Simulation summary

Compound; Symmetry; Case; Method; Result
MoVPt2Se8; P2/m; -; PBEsol+DMFT; "maximum dynamically screened moment of a d shell in the paramagnetic state 1.488 μB; largest instantaneous d-shell moment m_inst 2.190 μB; quasiparticle mass renormalization 2.452"
wolframite NiWO₄; -; at 8 GPa; PBEsol+DMFT; "maximum dynamically screened moment of a d shell in the paramagnetic state 1.809 μB; largest instantaneous d-shell moment m_inst 1.867 μB"
Cu₂InMnSe₄; #121; -; PBEsol+DMFT; "maximum dynamically screened moment of a d shell in the paramagnetic state 4.211 μB; largest instantaneous d-shell moment m_inst 4.291 μB"
MnNi₂Al; #123; -; PBEsol+DMFT; "maximum dynamically screened moment of a d shell in the paramagnetic state 3.338 μB; largest instantaneous d-shell moment m_inst 3.521 μB"
Ti₆O; #162; -3.6% biaxial strain in the (11-20) plane; PBEsol+DMFT; "maximum dynamically screened moment of a d shell in the paramagnetic state 0.138 μB; largest instantaneous d-shell moment m_inst 1.652 μB; quasiparticle mass renormalization 1.227"
NaLiBa₂Nb₄O₁₂; #139; at 3 GPa; PBEsol+DMFT; "maximum dynamically screened moment of a d shell in the paramagnetic state 0.120 μB; largest instantaneous d-shell moment m_inst 1.421 μB; quasiparticle mass renormalization 1.145"
MgMnRu₄Ga₂; #123; at 2.5 GPa; PBEsol+DMFT; "maximum dynamically screened moment of a d shell in the paramagnetic state 2.746 μB; largest instantaneous d-shell moment m_inst 3.090 μB"
YMn₂SnSi; #107; +2% uniaxial strain along [110], other dimensions held; PBEsol+DMFT; "maximum dynamically screened moment of a d shell in the paramagnetic state 2.414 μB; largest instantaneous d-shell moment m_inst 2.904 μB"
FeCo₃Si₂; #12; C2/m order with 47% unlike pairs; PBEsol+DMFT; "maximum dynamically screened moment of a d shell in the paramagnetic state 2.195 μB; largest instantaneous d-shell moment m_inst 2.486 μB"
VPt2SSe5; P3m1; -; PBEsol+DMFT; "maximum dynamically screened moment of a d shell in the paramagnetic state 1.640 μB; largest instantaneous d-shell moment m_inst 2.243 μB; quasiparticle mass renormalization 2.682"
RuIrO4; Pmn21; -; PBEsol+DMFT; "maximum dynamically screened moment of a d shell in the paramagnetic state 0.400 μB; largest instantaneous d-shell moment m_inst 1.531 μB; quasiparticle mass renormalization 1.234"
NiVO4; P2/c; at 3 GPa; PBEsol+DMFT; "maximum dynamically screened moment of a d shell in the paramagnetic state 0.825 μB; largest instantaneous d-shell moment m_inst 1.400 μB; quasiparticle mass renormalization 2.817"